Calculated properties

r2SCAN+U predicts that Sn8W8O33 (P1) has a heat of formation of -2.0 eV/atom.

r2SCAN+rVV10 gives Cs10Ag5MnTa4Te20 (C2/c) a crystal density of 5.43 g/cm^3, an energy relative to competing phases of 35 meV atom⁻¹ and a cohesive energy (E_coh) of 3.52 eV/atom.

r2SCAN predicts that Ag4AuGa3(SO4)8 (C2/m) has a net spin moment of 0.0 μB per atom.

r2SCAN+rVV10 gives AgIS4W2 (#13) a crystal density of 6.86 g/cm^3, an energy relative to competing phases of 18 meV atom⁻¹ and a cohesive energy (E_coh) of 4.95 eV/atom.

PBEsol gives AgO7PbRu2 (#74) a crystal density of 8.04 g/cm^3 and a Fermi-level density of states of 0.64 per eV per atom.

r2SCAN+rVV10 gives Ca2SnSrTe4 (#139) a calculated bandgap energy of 1.1 eV.

derived from HSE06, and from the study of self-trapping (r2SCAN+rVV10, with the carrier's self-interaction removed), with any spin-orbit correction gives Li29MgZnO(CN2)15(NH2) (#8) a calculated E_g (incl. any SOC shift) − STH level depth of 2.60 eV.

r2SCAN gives a (114)-oriented AlGa2Zr surface (#139) a specific surface energy of 1.4 J/m^2.

r2SCAN gives ZrTi2N3 (P-3m1) a bulk modulus of 278 GPa.

r2SCAN+rVV10 gives Bi2O14SbSe2V (#163) a calculated bandgap energy of 1.0 eV.

r2SCAN predicts that NbRe2Ta2 (#139) has a net spin moment of 0.0 μB per atom.

HSE06 gives Gd12In3O24Pb (#148) a calculated band gap with SOC of 1.11 eV.

r2SCAN gives AgNa2O6TaZn2 (#12) a mean atomic volume of 11 Å^3/atom.

r2SCAN0 gives BeMg15O16 (#131) a net spin moment of 0.0 μB per atom.

r2SCAN gives magnesium chloride (MgCl2) (#58) a net spin moment of 0.0 μB per atom.

r2SCAN predicts that a (111)-oriented Ga2TaZn surface (#123) has a specific surface energy of 0.6 J/m^2.

r2SCAN+U gives LaMoO3 (#62) a bulk modulus of 177 GPa.

r2SCAN gives BiPt2Te3 (#164) a bulk modulus of 54 GPa.

r2SCAN gives AcO4V (#141) a mean atomic volume of 16 Å^3/atom.

r2SCAN+rVV10 gives LiMg2InTe4 (Pmn21) a crystal density of 4.26 g/cm^3, an energy relative to competing phases of 5 meV atom⁻¹ and a cohesive energy (E_coh) of 3.11 eV/atom.

r2SCAN+rVV10 gives germanium disulfide-II a crystal density of 3.25 g/cm^3, an energy relative to competing phases of -118 meV atom⁻¹ and a cohesive energy (E_coh) of 3.80 eV/atom. As measured, GeS2 (orthorhombic, Fdd2) has a density of 2.94 g/cm³ (287 K). As measured, GeS2 (phase not stated) has a cohesive energy of 3.63 eV per atom (heats of formation).

r2SCAN+rVV10 gives BCdHf (#164) a heat of formation of -0.6 eV/atom.

r2SCAN+U predicts that K3Mo4O12 (R-3) has a rigidity modulus of 17 GPa and an E-modulus of 42 GPa.

r2SCAN+rVV10 gives Cd4ClHHg3O7 (#14) a net spin moment of 0.0 μB per atom.